formula, space group, system, method, remark, result
Pd2Mg(001), "Pnma, no. 62", film thickness 12.2 Å, PBEsol, -, electron work function 4.14 eV
SnRuSc2, "P4/mmm, no. 123", -, PBEsol, -, average band velocity magnitude at EF 4.792 10⁵ m/s; stiffness matrix element C11 195.0 GPa; stiffness matrix element C12 44.89 GPa; stiffness matrix element C13 95.05 GPa; stiffness matrix element C33 69.02 GPa; stiffness matrix element C44 48.32 GPa
Sn4NiLa2, "Amm2, no. 38", -, WC, -, electronic density of states near the Fermi level (within about 0.2 eV) 0.503 states/eV per atom
Co9Ir2Ru, "P-6m2, no. 187", "Fe_{Co} (site 5 of 5), dopant: Fe, 11.1%", PBEsol, -, lattice constant a 2.573 Å; cell length c 24.00 Å; ⟨d⟩ from the doped site to its 12 NNs 2.508 Å; volume change per atom -0.332 %
V3GaIn2C3Ge3, -, two-dimensional crystal, LDA, -, electronic density of states near the Fermi level (within about 0.4 eV) 0.495 states/eV per atom
NiTeO2, "R-3m, no. 166", "N_{O}, 1/16 substitution", r2SCAN, doubtful, total spin moment ms of the cell 1.997 μ_B
C3NH5Br, -, "I substituting for Br in a sheet, 1 in 4", HSE06, doubtful, EA 2.61 eV
SnPo, F-43m, "(110) surface, 7.6 Å film", mTASK, -, EA 3.36 eV